Li2SnGeS4 (Cm), Bi substituting for Sn, 1 in 4
functional: r²SCAN
a-axis lattice constant: 8.213 Å
b lattice parameter: 9.142 Å
length of lattice vector c: 6.072 Å
average nearest-neighbor distance at the 4-coordinate dopant site: 2.893 Å
atomic volume change ΔΩ/Ω_0: -0.189 %

Tl5BiTe4 (C2/m, #12)
functional: mTASK
CBM effective mass: 0.21 m₀

Ag7Sn (Fm-3m, #225), tin-site lead (PbSn), site fraction 1/4
functional: mBEEF
remark: doubtful: it includes the strain energy of another functional's geometry
substitution energy: 0.50 eV

GeO2 (Ama2), Bi substituting for Ge, 1 in 12
functional: r²SCAN
total magnetic moment per cell: 1 Bohr magnetons
highest spin moment of any atom: 0.299 Bohr magnetons

HfZrMoN3 (P6_3mc, #186)
functional: PBEsol
mean density of states in a window of roughly ±0.4 eV centred on E_F: 0.455 states/eV per atom

PtAgGa2 (Pmc2_1, #26)
functional: r²SCAN
crystallographic density D_x: 10.96 g/cc
⟨d_NN⟩: 2.543 Å
a-axis lattice constant: 3.442 Å
b lattice parameter: 6.624 Å
length of lattice vector c: 5.879 Å
average distance between Ag and its 10 nearest neighbours: 2.841 Å

La3PdZn (C2/m, #12)
functional: SevenNet-l3i5 (machine-learned potential)
minimum optical phonon frequency ω_min at the Γ point (imaginary modes negative): 13.97 cm⁻¹

W3SeO12 (R-3)
functional: HSE06
remark: doubtful: it includes the strain energy of another functional's geometry
enthalpy of mixing ΔH_mix from the R-3c end members WO3 and SeO3: -2.742 meV per atom

La3PAs2 (0 0 1) (Immm, #71), 19.3 Å thick film
functional: PBEsol
computed bandgap: 0.00 eV

BaAs2Te2Se6 (1 1 0) (P-1, #2), 13.0 Å thick film
functional: HSE06
surface energy: 0.10 J m-2

Ag2TcBr6 (R-3, #148), two-dimensional (2D) nanosheet, 2-layer stack
functional: HSE06
computed bandgap: 0.00 eV

ScBiSe (1 1 0) (P4/nmm, #129), 10.8 Å thick film
functional: LDA
vacuum work function: 3.88 eV

Ta2NbAsP2 (0 1 0) (Amm2, #38), 10.0 Å thick film
functional: r²SCAN
mean density of states in a window of roughly ±0.2 eV centred on E_F: 0.267 states/eV per atom

ScCoH3 (Cmcm, #63), neutral hydrogen self-interstitial (H_i), 40 atoms per supercell
functional: r²SCAN
mean density of states in a window of roughly ±0.4 eV centred on E_F: 0.191 states/eV per atom
spin polarisation of the electronic states near the Fermi level: 49.14 %
total magnetic moment per cell: 8.999 Bohr magnetons
highest spin moment of any atom: 1.198 Bohr magnetons

strontium orthogermanate (Sr2GeO4) (I4/mmm, #139), neutral strontium vacancy (VSr), 35 atoms per supercell
functional: PBEsol
average nearest-neighbor outward relaxation at the defect site: 0.114 Å
largest displacement of a host atom: 0.158 Å

ZrMnPt2 (1 0 0) (I4/mmm, #139), 8.0 Å thick film
functional: r²SCAN
surface energy: 1.79 J m-2

Sr2OTe (Cmcm, #63), tellurium-site bromine (BrTe), site fraction 1/8
functional: r²SCAN
a-axis lattice constant: 4.228 Å
b lattice parameter: 14.83 Å
length of lattice vector c: 7.288 Å
average nearest-neighbor distance at the 17-coordinate dopant site: 3.851 Å
atomic volume change ΔΩ/Ω_0: 0.170 %

Mn6Co5Ga (Cmmm)
functional: r²SCAN
magnetic moment per atom: 2.26 μB/atom

chromium diarsenide (CrAs2) (C2/m, #12), (1 0 0) face, 7.6 Å thick film
functional: SevenNet-0 (machine-learned potential)
surface energy: 0.62 J m-2

Fe2P-type Pt2Ge, platinum-site palladium (PdPt) (10-fold site), dopant: Pd, 5.56%
functional: optPBE-vdW
remark: doubtful
mean density of states in a window of roughly ±0.4 eV centred on E_F: 0.225 states/eV per atom

SrMg3Cu (P2_1/m, #11)
functional: N12
mean density of states in a window of roughly ±0.4 eV centred on E_F: 0.546 states/eV per atom

Ti4AuAsN2 (11-20) (P-6m2, #187), 4.6 Å thick film
functional: r²SCAN
⟨d_NN⟩: 2.166 Å
distance between the top and bottom atomic planes of the slab: 3.880 Å
separation of the closest pair of atoms: 1.916 Å

Ti3Cu (P4/mmm), neutral Ti vacancy (next to 4 Cu and 8 Ti), 32-atom cell
functional: HSE06
remark: doubtful: the average over energy may be far from the value at the Fermi level itself, and can even change the other way
mean density of states in a window of roughly ±0.4 eV centred on E_F: 0.665 states/eV per atom

Sc3PtZn3Si2 (P31m, #157), neutral xenon interstitial (Xe_i), 27 atoms per supercell
functional: r²SCAN
largest displacement of a host atom: 2.327 Å

TiAl3-type Pd3In, palladium-site tungsten (WPd) (site 2 of 2), site fraction 1/24
functional: PBEsol
mean density of states in a window of roughly ±0.4 eV centred on E_F: 0.545 states/eV per atom

Sc2Cu2Zn3 (1 0 0) (C2/m, #12), 4.2 Å thick film
functional: PBEsol
mean density of states in a window of roughly ±0.2 eV centred on E_F: 0.767 states/eV per atom

Ca2MgPt2 (Immm), (100) surface, 8.6 Å film
functional: HSEsol
computed bandgap: 0.00 eV

Ti2NbIn (Cmcm)
functional: PET-OMat-S (machine-learned potential)
B_0: 115 GPa

InAl3P3As (Pmm2, #25), neutral phosphorus vacancy (VP) (site 3 of 3), 64-site supercell, all Δμ = 0 relative to the elemental phases
functional: PET-OMat-S (machine-learned potential)
defect formation enthalpy ΔH_f: 3.86 eV

Hf2Ru6C (1 1 1) (Fm-3m, #225), 13.7 Å thick film
functional: HSE06
computed bandgap: 0.00 eV

Mn3Fe2Co (Cmm2, #35)
functional: PBEsol
formation energy per atom: 0.10 eV/atom

Sc4Cr2MnReC2Si4 (P1)
functional: r²SCAN
remark: doubtful
formation energy per atom: -0.62 eV/atom